r2SCAN on HSE06 geometries gives Cr on B's site in BN in F-43m (charge -1, spin 2, about Cs symmetry, nucleus: B with 4 N at 1.50 to 1.59 Å, 2.59 Å from the atom with the most spin) a spin density integrated over the atom's Voronoi cell of 0.014 electrons. r2SCAN on HSE06 geometries predicts that C on O's site next to Mg on Hf's site in HfO2 in Pca21 (charge +1, spin 1/2, on the O site with 3 Hf at a mean 2.10 Å, about C1 symmetry, nucleus: Mg with 6 O at 1.96 to 2.34 Å and 1 C at 2.22 Å, part of the defect, 2.22 Å from the atom with the most spin) (remark: the electron may be partly the host's own) has a spin density integrated over the atom's Voronoi cell of 0.021 electrons.